At the GFN1-xTB (tight binding) level, trigonal Ge5 Si6 Sn1 (P3m1) shows a density of states within about 0.4 eV of the Fermi energy of 0.098 states/eV per atom. According to AM05, cubic ordered Na0.5Li0.5Zr2O4 (F-43m) has a density of states within about 0.4 eV of the Fermi energy of 0.262 states/eV per atom. At the PBE level, orthorhombic Co2 Ni1 Si2 V1 (Pmc21) (under biaxial strain of +2.4% in the (001) plane, other dimensions fixed) shows a density of states within about 0.4 eV of the Fermi energy of 0.942 states/eV per atom, a spin polarisation of the electronic states near the Fermi level of 15.43 %, a maximum spin magnetic moment on a single atom of 1.020 Bohr magnetons and a mean biaxial stress (tension positive) of 9.656 GPa. According to r²SCAN, tetragonal Br2 O5 Ru2 Sr3 (I4/mmm) (under biaxial strain of +3% in the (001) plane, other dimensions fixed) has a density of states within about 0.4 eV of the Fermi energy of 0.552 states/eV per atom. According to PBE, monoclinic ordered W0.5Mo0.5Te2 (P21/m) ([010], [001] shear strain component = +4.5%) has a density of states within about 0.4 eV of the Fermi energy of 0.332 states/eV per atom. According to LDA, Pt8Ge3Si5 (Pm) (+1.5% shear strain between [010] and [100]) has a density of states within about 0.4 eV of the Fermi energy of 0.253 states/eV per atom, an E(ε) − E(0) of 0.630 meV/atom and a shear stress component of 0.910 GPa. According to PBE, Ba2LaCu3O6 (P4/mmm) (remark: doubtful) has a density of states within about 0.4 eV of the Fermi energy of 0.274 states/eV per atom. According to r²SCAN, Nb2MoO6 (P42/mnm) has a density of states within about 0.4 eV of the Fermi energy of 0.379 states/eV per atom.